Pt2Sn3 (P63/mmc), (0001) facet, 6.5 Å slab; PBEsol; surface energy: 0.88 J/m²
TaNbN2 (Imm2), (100) facet, 4.4 Å slab; PBEsol; surface energy: 3.36 J/m²
molybdomenite (PbSeO3), (001) facet, 6.4 Å slab; PBE; surface energy: 0.08 J/m²
InSb (Pmmn), (010) surface, 15.2 Å film; PBE; surface energy: 0.25 J/m²
β-CoAl, (110) facet, 8.0 Å slab; revPBE (remark: doubtful: it includes the strain energy of another functional's geometry); surface energy: 2.01 J/m²
W2Mo (Cmmm), (100) surface, 9.0 Å film; PBEsol (remark: doubtful: it includes the strain energy of another functional's geometry); surface energy: 3.45 J/m²
4H hexagonal Ag, (10-10) facet, 10.2 Å slab; SCC-DFTB (tight binding); surface energy: 1.14 J/m²; vs lab value: Ag (Fm-3m): mean surface energy = 1.1 J/m²
rock-salt GaN (Fm-3m), (001) facet, 6.4 Å slab; r2SCAN+D3(BJ) (remark: doubtful: it includes the strain energy of another functional's geometry); surface energy: 1.54 J/m²